Calculations on (CH3)2NNH2 adsorbed on Ru(0001) precovered with 1.3 dmpd per nm² (1.59 nm² cell, dmpd: 2,4-dimethylpentadienyl) with RPBE//rev-vdW-DF2 (remark: the same calculation in rev-vdW-DF2 missed its lab check on clean surfaces) yield an adsorption energy (negative values indicate binding) of -0.15 eV.
With optB88-vdW//rev-vdW-DF2, we obtain for PF₃-precovered Ir(111) (2.9 PF₃ per nm²) with adsorbed CH₃CH₂I (1.03 nm² cell) (remark: the same calculation in rev-vdW-DF2 missed its lab check on clean surfaces) an adsorption energy (negative values indicate binding) of -1.34 eV and a coverage-induced change in adsorption energy from the clean surface (positive if weaker) of -0.21 eV.